DFT results

SnPtGe [F4̄3m] by DFT-PBEsol -> formation energy -0.39 eV per atom
Sr₂ZnPBi [Cmc2₁], (1 0 0) facet, 8.8 Å thick film by DFT-PBEsol -> surface energy 0.66 J/m²
SrGe2 [R-3m], (11-20) surface, 4.1 Å film by DFT (LDA) (remark: doubtful: it includes the strain energy of another functional's geometry) -> surface energy 0.73 J/m²
Hg₂ZnSTe₂ [P3m1], copper substituting for mercury (Cu_Hg) (next to 4 Te), 1 of 8 replaced by DFT (r2SCAN) (remark: doubtful: the moment doesn't fit the electron count, so bands are partly filled on this k-mesh) -> net spin moment of the cell 0.667 μB, largest spin moment on one atom 0.107 μB
SrAg₃Ga [I4mm], neutral vacant gallium site (Va_Ga), 25 atoms/cell by DFT (r2SCAN) -> mean outward shift of the defect site's first shell of neighbours -0.565 Å, largest shift of a host atom 1.048 Å
Ca₂GeP₂ [Cmc2₁] by DFT (r2SCAN) -> volume 22.5 Å³ per atom
Ga₃AlAs₄ [R3m], neutral vacant arsenic site (Va_As) (site 7 of 8), 48-atom supercell, elemental reference states by DFT (r2SCAN) -> formation energy 3.78 eV
IrCo [P3̄m1], (101̄0) facet, 6.9 Å thick film by HISS -> calculated band gap 0.00 eV